DFT-LDA gives Cd3P2 (P-3m1) a calculated energy band gap of 0.0 eV. Experiment gives Cd3P2 (P42/nmc) a band gap of 0.55 eV (bulk). r²SCAN gives a sheet of BiSb3Se2Te4 a calculated energy band gap of 0.9 eV. HSE06@PBE predicts that HfZrO4 (P-4m2) (+3% uniaxial strain along [110], other dimensions held) has a calculated energy band gap of 6.0 eV. LAK gives gamma-trisilicon tetranitride (Fd-3m) a calculated energy band gap of 4.4 eV. Experiment gives it a band gap of 4.8 eV (c (cubic)). GGA-PBEsol gives CaMgB8 (Pmn21) (remark: doubtful: the gap is so narrow that the bands may be crossed or inverted) a calculated energy band gap of 0.0 eV. HSE06@PBE predicts that K3GaSe3 (P21/c) (-4.5% biaxial strain in the (010) plane) has a calculated energy band gap of 3.0 eV. r2SCAN+D4 gives AsGa2N (Cm) (under biaxial strain of -1% in the (001) plane) a calculated energy band gap of 0.0 eV. GGA-PBE gives W2Co2CS (Pmn21) (+3% uniaxial strain along [010], other dimensions held) a calculated energy band gap of 0.0 eV. HSE06@PBE gives Ge3SSe4Sn2 (Cm) (under biaxial strain of +1% in the (001) plane) a calculated energy band gap of 0.3 eV. rSCAN predicts that C2SiZr (P-6m2) has a calculated energy band gap of 0.0 eV. LAK gives Al3N2Sb (P3m1) a calculated energy band gap of 0.0 eV. GGA-PBEsol gives HfSi4TiZr2 (Pm) ((100)-plane biaxial strain: +2.4%, cell clamped out of plane) a calculated energy band gap of 0.0 eV. HSE predicts that LaNaO6SrTe (F-43m) has a calculated energy band gap of 5.1 eV. HSE gives N3Nb2V (P-6m2) a calculated energy band gap of 0.0 eV. HSE06@PBE gives InN2Y (R-3m) a calculated energy band gap of 2.8 eV. GGA-PBEsol gives Zr3VN4 (Pm-3m) (+1% biaxial strain in the (001) plane, other dimensions held) a calculated energy band gap of 0.0 eV. PBE0 predicts that KScBr4 (Cmmm) has a calculated energy band gap of 4.5 eV. DFT-LDA predicts that Cd8S5Se3 (Pm) (uniaxially strained by -0.5% along [001]) has a calculated energy band gap of 0.7 eV. GGA-PBE gives Al2GaO6Sc (R3) (ε = +1.5% along [0001], all other strain components zero) a calculated energy band gap of 4.7 eV. PBE0 predicts that wurtzite aluminum monophosphide (P6_3mc) has a calculated energy band gap of 3.4 eV. In experiments on AlP (zincblende, F-43m), the band gap is 2.45 eV (298 K, indirect). LAK gives Ba2TiSnO6 (Pmm2) (+1% biaxial strain in the (010) plane) a calculated energy band gap of 2.9 eV. HSE06@PBE gives BaHf2O6Sr (P4/mmm) (uniaxially strained by -1.5% along [110]) a calculated energy band gap of 5.4 eV. DFT-LDA gives a sheet of MoO6Te a calculated energy band gap of 0.0 eV. HSE predicts that WS2 (P63/mmc) (+2% biaxial strain in the (0001) plane) has a calculated energy band gap of 1.3 eV. Experimentally, unstrained WS2 (P63/mmc) has a band gap of 1.4 eV (bulk, indirect).